LDA run on HfIn6 [Fm-3m] finished: density of states within about 0.2 eV of the Fermi level = 0.430 states/eV per atom